1. Al3B5N5P3 (Cm), neutral B vacancy (site 1 of 5), 32-atom cell: vdW-DF-cx (remark: doubtful: the cell, or its vacuum, may be too small for this result) total magnetic moment per cell 0.499 μB, largest atomic spin magnetic moment 0.120 μB
2. hexagonal ZnIn₂S₄ (P-3m1), Hg_In center (6-fold site), substitution level 1/12: rVV10 (remark: doubtful: the moment doesn't fit the electron count, so bands are partly filled on this k-mesh) total magnetic moment per cell 0.740 μB, largest atomic spin magnetic moment 0.102 μB
3. trigonal SrMnTeO₆ (P312), Oᵢ⁰ center, supercell of 27 atoms: DFT (PBEsol) total magnetic moment per cell 9 μB, largest atomic spin magnetic moment 2.482 μB
4. In5Ga3Te2Se6 (P1), Bi substituting for Se (site 3 of 6), 1 in 12: HSE06+D3(BJ) (remark: doubtful) total magnetic moment per cell 0.500 μB, largest atomic spin magnetic moment 0.152 μB
5. InGaAl2P4 (I-4), neutral P vacancy, 32-atom cell: DFT (PBEsol) (remark: doubtful) total magnetic moment per cell 0.333 μB, largest atomic spin magnetic moment 0.042 μB
6. PtBr2I2 (C2/m), Se substituting for Br, 1 in 10: r2SCAN0 total magnetic moment per cell 1 μB, largest atomic spin magnetic moment 0.563 μB
7. triclinic Ag₃MnP₂O₈ (P-1), Va_O⁰ center (site 1 of 4), supercell of 42 atoms: DFT (PBEsol) total magnetic moment per cell 12 μB, largest atomic spin magnetic moment 3.493 μB
8. chalcopyrite ZnGeP₂ (I-42d), Nb_Ge center, substitution level 1/8: DFT (PBEsol) total magnetic moment per cell 1 μB, largest atomic spin magnetic moment 0.479 μB
9. MnSn2O2Cl2, Te substituting for Cl in a sheet, 1 in 10: DFT (PBEsol) (remark: not the ground state) total magnetic moment per cell 24 μB, largest atomic spin magnetic moment 4.122 μB
10. monoclinic Ti₃SiO₈ (Pm), Va_Ti⁰ center (site 1 of 3), supercell of 24 atoms: LDA+U total magnetic moment per cell 2 μB, largest atomic spin magnetic moment 0.936 μB
11. α-TeO2 (P41212), Ru substituting for Te, 1 in 8: r2SCAN+rVV10 total magnetic moment per cell 2 μB
12. LiNbO3-type ZnSnO₃, Ca_Sn center, substitution level 1/8: r2SCAN+D3(BJ)-ATM total magnetic moment per cell 2 μB, largest atomic spin magnetic moment 0.207 μB